Compound  Symmetry  Case  Functional  Result
NiInCu  I4mm, tetragonal  P = 3 GPa  DFT-r2SCAN  unit-cell parameter a 3.113 Å; lattice constant c 8.531 Å; density 9.522 g cm⁻³; ⟨dNN⟩ 2.562 Å; average distance from the In site to its 12 nearest neighbors 2.761 Å
Lu3Co3Ga8  Immm, orthorhombic  -  DFT-PBE  unit-cell parameter a 4.078 Å; cell length b 9.612 Å; lattice constant c 12.00 Å
Na2ZnGeO4  C2221, orthorhombic  -  DFT-PBEsol  unit-cell parameter a 7.684 Å; cell length b 7.729 Å; lattice constant c 7.296 Å; density 3.801 g cm⁻³; ⟨dNN⟩ 1.916 Å
Hf2TiMoSi4  Pmmm  at 8 GPa  DFT-r2SCAN  unit-cell parameter a 3.635 Å; cell length b 4.431 Å; lattice constant c 7.448 Å; density 8.487 g cm⁻³; ⟨dNN⟩ 2.570 Å; shortest center-to-vertex distance in the Mo coordination polyhedron 2.548 Å